DFT results

crystal	symmetry	case	method	average transverse strain [%]
HfRhGe	P-62m	-1% uniaxial strain along [0001]	r²SCAN	0.399